First-principles data

According to HSE06, the (001) surface of Ge2Si3 [C2/c] (6.2 Å film, hydrogen-capped) has a distance between the film's outermost nuclei other than H of 5.626 Å and a shortest distance between two atoms other than H of 2.333 Å.
At the HSE06 level, the (100) surface of Si3Ge2Sn [I-4m2] (8.0 Å film, hydrogen-capped) shows a distance between the film's outermost nuclei other than H of 6.196 Å and a shortest distance between two atoms other than H of 2.350 Å.
At the r2SCAN level, the (0001) surface of Sn [P63/mmc] (22.7 Å film, hydrogen-capped) shows a distance between the film's outermost nuclei other than H of 19.83 Å and a shortest distance between two atoms other than H of 2.823 Å.
At the r2SCAN level, the (110) surface of SnGe3 [Pmm2] (10.6 Å film, hydrogen-capped) shows a distance between the film's outermost nuclei other than H of 9.451 Å and a shortest distance between two atoms other than H of 2.432 Å.
According to r2SCAN, a (111)-oriented surface of cubic diamond (C) (hydrogen-terminated film, 4.1 Å thick) has a distance between the film's outermost nuclei other than H of 2.529 Å and a shortest distance between two atoms other than H of 1.534 Å.
According to HSE06, a (100)-oriented surface of Ge<sub>5</sub>Si [C2/m, No. 12] (hydrogen-terminated film, 11.9 Å thick) has a distance between the film's outermost nuclei other than H of 9.980 Å and a shortest distance between two atoms other than H of 2.394 Å.
At the r2SCAN level, a (001)-oriented surface of SnGe<sub>2</sub> [Cmcm, No. 63] (hydrogen-terminated film, 3.4 Å thick) shows a distance between the film's outermost nuclei other than H of 0.955 Å and a shortest distance between two atoms other than H of 2.443 Å.
At the PBEsol level, a (110)-oriented surface of Si-III (hydrogen-terminated film, 4.7 Å thick) shows a distance between the film's outermost nuclei other than H of 4.577 Å and a shortest distance between two atoms other than H of 2.320 Å.
At the r2SCAN level, a (10-10)-oriented surface of Sn<sub>2</sub>GeSi [P-3m1, No. 164] (hydrogen-terminated film, 11.0 Å thick) shows a distance between the film's outermost nuclei other than H of 9.021 Å and a shortest distance between two atoms other than H of 2.415 Å.
According to HSE06, the (010) surface of GeSi5 [Pmn21] (11.6 Å film, hydrogen-capped) has a distance between the film's outermost nuclei other than H of 9.607 Å and a shortest distance between two atoms other than H of 2.347 Å.